First-principles data

| formula | case | theory | remark | result |
|---|---|---|---|---|
| a-In–Ga–Zn–O with cation ratio In:Ga:Zn = 4:2:3 | O atom (bonded to 1 In, 1 Ga and 1 Zn; 2.96 Å from the defect) at an O vacancy (charge +2; the missing O was bonded to 2 In, 1 Ga and 1 Zn; nearest metals In at 2.1 Å, Zn at 2.3 Å, Ga at 2.5 Å, In at 2.7 Å and In at 3.4 Å) | DFT-r2SCAN | such values missed their lab check; a learned potential made the glass | quadrupole coupling C_Q of ¹⁷O -5.41 MHz; field-gradient asymmetry η 0.47 |
| a-In–Ga–Zn–O with cation ratio In:Ga:Zn = 1:2:1 | O atom (bonded to 2 In and 2 Zn; 2.66 Å from the defect) at an O vacancy with one H 3.9 Å away (charge -1; as H on metal; the missing O was bonded to 1 In and 2 Ga; the metals nearest to the vacant site are In at 1.4 Å, Ga at 1.7 Å, Zn at 2.2 Å, Ga at 2.8 Å and Zn at 3.6 Å) | DFT-r2SCAN | such values missed their lab check; a learned potential made the glass; metals trap two of the electrons, and in HSE06 such forms are almost never as stable as charge +1; the sign means little, as η is near 1 | quadrupole coupling C_Q of ¹⁷O 2.37 MHz; field-gradient asymmetry η 0.94 |
| amorphous In-Ga oxide (In:Ga = 1:5) | O atom (bonded to 3 Ga; 3.38 Å from the defect) at an O vacancy (charge 0; the missing O was bonded to 4 Ga; nearest metals Ga at 1.5 Å, Ga at 2.0 Å, Ga at 2.3 Å, Ga at 2.4 Å and Ga at 3.3 Å) | LAK on r²SCAN geometries | such values missed their lab check; a learned potential made the glass | quadrupole coupling C_Q of ¹⁷O 4.73 MHz |
| a-GaZnO (Ga:Zn = 5:1) | O atom (bonded to 3 Ga at 1.84 to 2.01 Å) (the higher in coupling of 2 such), defect-free, quenched sample 8 | DFT-r2SCAN | such values missed their lab check; a learned potential made the glass | quadrupole coupling C_Q of ¹⁷O 4.73 MHz; field-gradient asymmetry η 0.31 |
| a-In–Ga–Zn–O with cation ratio In:Ga:Zn = 4:1:1 | O atom (bonded to 2 In, 1 Ga and 1 Zn at 1.82 to 2.30 Å), defect-free, quenched sample 6 | HSE06 on r²SCAN geometries | such values missed their lab check; a learned potential made the glass | quadrupole coupling C_Q of ¹⁷O -1.89 MHz |
| a-InGaO (In:Ga = 1:2) | O atom (bonded to 1 In and 2 Ga; 3.05 Å from the defect) at an O vacancy holding two H (charge +2; as one H on metal and a hydroxyl; the missing O was bonded to 1 In and 2 Ga; nearest metals Ga at 1.9 Å, In at 2.2 Å, Ga at 2.5 Å, Ga at 2.8 Å and Ga at 3.6 Å) | DFT-r2SCAN | such values missed their lab check; a learned potential made the glass | quadrupole coupling C_Q of ¹⁷O 4.83 MHz; field-gradient asymmetry η 0.51 |
| amorphous In-Ga-Zn oxide (In:Ga:Zn = 3:1:1) | O atom (bonded to 3 In; 2.80 Å from the defect) at an O vacancy with one H 2.7 Å away (charge -1; as H on metal; the missing O was bonded to 4 In; the metals nearest to the vacant site are In at 1.9 Å, In at 2.3 Å, In at 2.6 Å, In at 2.7 Å and In at 2.8 Å) | HSE06 on r²SCAN geometries | such values missed their lab check; a learned potential made the glass; it may ionize in a larger cell; metals trap two of the electrons, and in HSE06 such forms are almost never as stable as charge +1 | quadrupole coupling C_Q of ¹⁷O 5.90 MHz |
| a-InZnO (In:Zn = 1:5) | O atom (bonded to 4 Zn; 2.57 Å from the defect) at interstitial H (charge -1; as H on metal; nearest metals Zn at 1.6 Å, Zn at 1.7 Å, Zn at 2.9 Å, Zn at 3.2 Å and Zn at 3.2 Å) | DFT-r2SCAN | such values missed their lab check; a learned potential made the glass; usually not the lowest form at this charge; includes a lasting rearrangement of the glass | quadrupole coupling C_Q of ¹⁷O 2.21 MHz; field-gradient asymmetry η 0.33 |
| a-GaZnO (Ga:Zn = 1:5) | O atom (bonded to 1 Ga and 3 Zn; 3.68 Å from the defect) at an O vacancy holding one H (charge +1; as H on metal; the missing O was bonded to 1 Ga and 3 Zn; nearest metals Ga at 1.7 Å, Zn at 2.0 Å, Zn at 2.3 Å, Zn at 2.4 Å and Zn at 3.4 Å) | HSE06 on r²SCAN geometries | such values missed their lab check; a learned potential made the glass | quadrupole coupling C_Q of ¹⁷O 2.11 MHz |
| amorphous In-Zn oxide (In:Zn = 2:1) | O atom (bonded to 3 In; to 4 In without the defect; 2.35 Å from the defect) at an O vacancy holding two H (charge 0; as two H on metals; the missing O was bonded to 4 In; nearest metals In at 2.1 Å, In at 2.3 Å, In at 2.4 Å, In at 2.8 Å and Zn at 3.7 Å) | DFT-r2SCAN | such values missed their lab check; a learned potential made the glass | quadrupole coupling C_Q of ¹⁷O 5.34 MHz; field-gradient asymmetry η 0.43 |
| a-In–Ga–Zn–O with cation ratio In:Ga:Zn = 10:1:1 | O atom (bonded to 3 In and 1 Zn; 3.17 Å from the defect) at an O vacancy (charge +2; the missing O was bonded to 2 In and 2 Zn; nearest metals Zn at 2.2 Å, In at 2.3 Å, In at 2.5 Å, Zn at 2.5 Å and In at 3.4 Å) | LAK on r²SCAN geometries | such values missed their lab check; a learned potential made the glass | quadrupole coupling C_Q of ¹⁷O -1.54 MHz |
| amorphous Ga-Zn oxide (Ga:Zn = 2:1) | O atom (bonded to 2 Ga and 1 Zn; 3.82 Å from the defect) at an O vacancy holding one H (charge -1; as H on metal; the missing O was bonded to 3 Ga; nearest metals Ga at 1.7 Å, Ga at 1.8 Å, Ga at 2.2 Å, Zn at 2.9 Å and Ga at 3.1 Å) | DFT-r2SCAN | such values missed their lab check; a learned potential made the glass; metals trap two of the electrons | quadrupole coupling C_Q of ¹⁷O 5.29 MHz; field-gradient asymmetry η 0.67 |